When YAlN2 (#12) is calculated with GGA-PBEsol (remark: doubtful), the electron band mass is 0.35 mₑ.